## Y6Rh5Pt in Cmmm
r2SCAN meta-GGA results
mean Bader basin volume (Y): 14.5 Å³
mean Bader basin volume (Rh): 25.4 Å³
mean Bader basin volume (Pt): 27.6 Å³

## tetragonal V₃RhIr₂ in #123
r2SCAN meta-GGA results
mean Bader basin volume (V): 9.3 Å³
mean Bader basin volume (Rh): 17.3 Å³
mean Bader basin volume (Ir): 18.3 Å³

## tetragonal Ca₂Pt₇AlSi₃ in #119
r2SCAN meta-GGA results
mean Bader basin volume (Ca): 12.4 Å³
mean Bader basin volume (Pt): 22.6 Å³
mean Bader basin volume (Al): 6.1 Å³
mean Bader basin volume (Si): 10.9 Å³

## cubic BaMg₃Ni in #221
r2SCAN meta-GGA results
mean Bader basin volume (Ba): 32.2 Å³
mean Bader basin volume (Mg): 13.3 Å³
mean Bader basin volume (Ni): 57.4 Å³

## monoclinic CaCuScTe₃ in #11
r2SCAN+rVV10 results
mean Bader basin volume (Ca): 14.8 Å³
mean Bader basin volume (Cu): 14.9 Å³
mean Bader basin volume (Sc): 11.7 Å³
mean Bader basin volume (Te): 40.0 Å³

## orthorhombic La₄Pt₃Ga in #25
r2SCAN meta-GGA results
mean Bader basin volume (La): 23.1 Å³
mean Bader basin volume (Pt): 29.9 Å³
mean Bader basin volume (Ga): 26.0 Å³

## Hf2GaN in P63/mmc
r2SCAN meta-GGA results
mean Bader basin volume (Hf): 13.8 Å³
mean Bader basin volume (Ga): 22.0 Å³
mean Bader basin volume (N): 11.8 Å³

## PtS6Cl2 in P-1
r2SCAN+rVV10 results
mean Bader basin volume (Pt): 20.7 Å³
mean Bader basin volume (S): 21.8 Å³
mean Bader basin volume (Cl): 27.2 Å³

## triclinic C₁₄H₂₄Br₃CoN₄ in #2
r2SCAN+rVV10 results
mean Bader basin volume (N): 10.9 Å³
mean Bader basin volume (H): 6.1 Å³
mean Bader basin volume (Co): 8.1 Å³
mean Bader basin volume (C): 8.5 Å³
mean Bader basin volume (Br): 37.1 Å³

## NaPu5Cl12 in C2/m
r2SCAN+rVV10 results
mean Bader basin volume (Na): 10.6 Å³
mean Bader basin volume (Pu): 23.2 Å³
mean Bader basin volume (Cl): 28.5 Å³

## monoclinic K₂Zn₂Mo₃O₁₂ in #14
r2SCAN meta-GGA results
mean Bader basin volume (K): 20.1 Å³
mean Bader basin volume (Zn): 8.8 Å³
mean Bader basin volume (Mo): 10.8 Å³
mean Bader basin volume (O): 16.4 Å³

## Sc5Ga2Bi2 in Cmce
r2SCAN meta-GGA results
mean Bader basin volume (Sc): 12.9 Å³
mean Bader basin volume (Ga): 30.3 Å³
mean Bader basin volume (Bi): 40.8 Å³